DFT results

At the HSE06 on r²SCAN geometries level, an O atom (bonded to 1 Ga and 2 Zn; to 2 Ga and 2 Zn without the defect; 3.40 Å from the defect) at an O vacancy (charge 0; the missing O was bonded to 2 Ga and 1 Zn; nearest metals Zn at 1.5 Å, Ga at 1.9 Å, Ga at 2.4 Å, Zn at 3.2 Å and Zn at 3.4 Å) in amorphous Ga-Zn-O with Ga:Zn = 1:2 (remark: such values missed their lab check; a learned potential made the glass) shows a nuclear quadrupole coupling constant C_Q of ¹⁷O of 3.54 MHz.
According to HSE06 ΔSCF on r²SCAN geometries, a Ga atom (neighbours O at 1.82, 1.83, 1.90 and 1.92 Å; nearest metal Zn at 2.81 Å) in amorphous Ga-Zn-O with Ga:Zn = 1:5 (undefected host, quenched structure no. 5) (remark: not checked against measurements; a learned potential made the glass) has a ΔE$_{B}$(Ga 2p) with respect to the pristine-film Ga average of 0.17 eV.
According to DFT (r2SCAN), an unsupported (101) film with a thickness of 1.17 nm, made of ditantalum silicide (space group I4/mcm, No. 140) (18 atomic planes, both surfaces ending in Ta 0.34 Å above the adjacent Si plane as cut, current in the [1$\bar{1}$$\bar{1}$] direction at 300 K, from atomic-sphere projections) has a fraction of the ballistic conductance carried by layer 13 from the top (Ta) of 7.3 %, a fraction of the ballistic conductance carried by layer 14 from the top (Si) of 0.4 %, a fraction of the ballistic conductance carried by layer 15 from the top (Ta) of 5.7 %, a fraction of the ballistic conductance carried by layer 16 from the top (Ta) of 9.1 %, a fraction of the ballistic conductance carried by layer 17 from the top (Si) of 1.3 % and a fraction of the ballistic conductance carried by layer 18 from the top (Ta) of 12.3 %.
According to rev-vdW-DF2, CH$_{3}$CH$_{2}$I* dissociation to CH$_{2}$CH$_{2}$I* and H* on the Ir(111) surface with 1.9 preadsorbed EtCp ligands per nm² (periodic surface cell of 1.61 square nanometres) (remark: not checked against measurements) has a reaction energy for separately adsorbed reactants and products of 0.04 eV.
At the PBE0-D3(BJ)//ωB97X-D3(BJ) level, gaseous VEt3(OH) (name: triethyl(hydroxo)vanadium) (remark: not checked against measurements) shows an ionisation energy (vertical) of 7.13 eV, an adiabatic ionization energy of 6.79 eV, a vertical first electron affinity of 0.76 eV, an adiabatic electron affinity (EA_a) of 1.29 eV and a vertical photodetachment energy of the anion of 1.72 eV.
According to DFT (r2SCAN), an interstitial H atom near the interface of SiO$_{2}$ with GaN(1$\bar{1}$00) (on the a-SiO$_{2}$ side, 4.6 Å from interface 1, bonds: 1 O at charge +1, 1 Si at charge -1) (remark: one site in one model; shallow levels aren't counted; its depth differs with its charge) has a thermodynamically stable charge state for all Fermi levels in the GaN gap of 1 e.
At the harmonic transition-state theory on rev-vdW-DF2 level, the reaction RuCl(CO)3* → Ru(CO)3* + Cl* on Al/Ru-terminated RuAl(110) (remark: this method missed its lab check on barriers) shows a base-10 logarithm of the forward reaction rate constant in s⁻¹ at 200 °C of 9.0, a base-10 logarithm of the forward reaction rate constant in s⁻¹ at 300 °C of 9.9, a base-10 logarithm of the forward reaction rate constant in s⁻¹ at 400 °C of 10.5 and a log10 of the backward rate constant in site⁻¹ s⁻¹ at 300 °C and unit coverages of 10.6.
At the DFT (r2SCAN) level, an O atom (bonded to 3 In and 1 Ga at 1.86 to 2.29 Å) in amorphous phase of In-Ga-Zn-O with 1:2:1 cation stoichiometry (undefected host, quenched structure no. 8) (remark: such values missed their lab check; a learned potential made the glass) shows a nuclear quadrupole coupling constant C_Q of ¹⁷O of 1.71 MHz and an electric field gradient asymmetry parameter of 0.14.
At the transition-state theory on rev-vdW-DF2//r²SCAN+rVV10 level, the etch step *Al + *OH + HF(g) → *Al-F + H2O(g) (HF turning OH into H2O; once the site has reacted with 1 HF) on adsorbate-free α-Al$_{2}$O$_{3}$(1$\bar{1}$02) (lateral cell size: 1.22 nm²) (remark: not checked against measurements; a lower path may exist; the products lie above the transition state) shows a log10 of the reaction rate per free site in s⁻¹ from the gas phase at 1 Torr and 600 °C of 4.5, a log10(k/s⁻¹) for barrier crossing from the adsorbed state at 25 °C of -3.2, a log10(k/s⁻¹) for barrier crossing from the adsorbed state at 250 °C of 3.9 and a log10(k/s⁻¹) for barrier crossing from the adsorbed state at 600 °C of 7.7.
At the LAK on r²SCAN geometries level, an O atom (bonded to 3 In and 1 Ga; 3.34 Å from the defect) at interstitial H (charge -1; as a hydroxyl; nearest metals In at 2.6 Å, In at 2.7 Å, In at 2.7 Å, In at 3.0 Å and In at 3.1 Å) in amorphous In-Ga-Zn oxide (In:Ga:Zn = 4:1:1) (remark: such values missed their lab check; a learned potential made the glass; it may ionize in a larger cell; metals trap two of the electrons, and in HSE06 such forms are almost never as stable as charge +1) shows a nuclear quadrupole coupling constant C_Q of ¹⁷O of 2.39 MHz.
At the LAK on r²SCAN geometries level, a Zn atom (bonded to 4 O; 3.47 Å from the defect) at an O vacancy holding one H (charge -1; as H on metal; the missing O was bonded to 1 Ga and 3 Zn; nearest metals Zn at 1.5 Å, Ga at 1.7 Å, Zn at 2.0 Å, Zn at 2.3 Å and Ga at 3.4 Å) in amorphous phase of In-Ga-Zn-O with 1:3:6 cation stoichiometry (remark: such values missed their lab check; a learned potential made the glass; metals trap two of the electrons, and in HSE06 such forms are almost never as stable as charge +1) shows a QCC C_Q for Zn-67 of 16.2 MHz.
At the transition-state theory on PBEsol with r²SCAN+rVV10's prefactor level, Hf/Ag(111) (single adatom, B step, triangular microfacet) (remark: the same calculation in r2SCAN+rVV10 missed its lab check on barriers; the adatom is metastable, as it's lower once it enters or rearranges the surface) shows an interlayer mass-transport rate per path, hopping mechanism, downward, at 25 °C of 0.00015 s⁻¹, an interlayer mass-transport rate per path, hopping mechanism, downward, at 100 °C of 0.24 s⁻¹, an interlayer mass-transport rate per path, hopping mechanism, downward, at 250 °C of 1100 s⁻¹ and an interlayer mass-transport rate per path, hopping mechanism, downward, at 400 °C of 110000 s⁻¹.
At the r²SCAN+rVV10 level, a short-circuited stack of SrO-terminated SrRuO$_{3}$(001) bottom electrode, tetragonal P4mm PbTiO$_{3}$ (001) film and Pd(001) top electrode (17 cation planes ending in TiO$_{2}$, cubic perovskite SrRuO$_{3}$ and fcc Pd electrodes coherently matched to the film, abrupt single-domain model, P pointing from the top interface toward the bottom, plane 1 next to the top interface) (remark: not checked against measurements) shows an out-of-plane polar displacement of cations relative to anions in cation layer 1 of 0.25 Å, an out-of-plane polar displacement of cations relative to anions in cation layer 2 of 0.28 Å, an out-of-plane polar displacement of cations relative to anions in cation layer 3 of 0.26 Å, an out-of-plane polar displacement of cations relative to anions in cation layer 4 of 0.31 Å, an out-of-plane polar displacement of cations relative to anions in cation layer 5 of 0.25 Å and an out-of-plane polar displacement of cations relative to anions in cation layer 6 of 0.32 Å.
According to harmonic transition-state theory on rev-vdW-DF2, the reaction Ni(CH3CH(CH3)NC(CH3)NC(CH3)CH3)* → Ni* + CH3CH(CH3)NC(CH3)NC(CH3)CH3* on Al-terminated NiAl(100) (remark: this method missed its lab check on barriers; an earlier saddle may be higher) has a base-10 logarithm of the forward reaction rate constant in s⁻¹ at 200 °C of 1.2, a base-10 logarithm of the forward reaction rate constant in s⁻¹ at 300 °C of 3.2, a base-10 logarithm of the forward reaction rate constant in s⁻¹ at 400 °C of 4.5 and a log10 of the backward rate constant in site⁻¹ s⁻¹ at 300 °C and unit coverages of 1.0.
According to hybrid DFT (HSE06), S on As's site in CuAu-I ordered InGaAs2 (space group P-4m2) (an ordered alloy, in its lowest form at each charge) (remark: not checked against measurements) has a minimum principal component of the elastic dipole tensor, charge state +1, Fermi level at the valence band maximum (positive for expansion) of -2.5 eV, a middle eigenvalue of the elastic dipole tensor, charge state +1, E$_{F}$ at the valence band maximum (positive for lattice expansion) of -0.3 eV and a P$_{1}$ in the +1 charge state for E$_{F}$ = E$_{v}$ (elastic dipole principal values ordered P$_{1}$ ≥ P$_{2}$ ≥ P$_{3}$, positive for dilatation of the crystal) of 0.7 eV.
At the r²SCAN molecular dynamics level, one impact of a neutral 50 eV Ar atom on hydroxylated monoclinic HfO2(-111), with 2.3 terminal OH, 2.3 bridging OH and 2.3 H2O per nm² (incident along the normal, aimed at a point 0.1 Å from the highest Hf atom, on a line that passes 1.78 Å from O 1.0 Å below the top and 0.10 Å from Hf 2.1 Å below the top, slab at 0 K) (remark: not checked against measurements; the pseudopotentials make the closest collision's repulsion too high; the total energy wasn't well conserved; one trajectory, not a mean) shows a final kinetic energy of the scattered Ar atom of 21.24 eV and an Ar energy retention on reflection of 42.5 %.